{"compound": "neptunium nitride (NpN2)", "space_group": "Fm-3m", "system": "(111) face", "method": "r2SCAN meta-GGA", "work function [eV]": 5.4}
{"compound": "nickel titanium nitride (NiTi6N7)", "space_group": "I4/mmm", "system": "(110) face", "method": "r2SCAN meta-GGA", "work function [eV]": 3.0}
{"compound": "Hf-Ta compound Hf4Ta3", "space_group": "P6/mmm", "system": "(10-11) face", "method": "r2SCAN meta-GGA", "work function [eV]": 3.8}
{"compound": "ScNiAs", "space_group": "F-43m", "system": "(100) surface, no spin", "method": "r2SCAN meta-GGA", "work function [eV]": 3.4}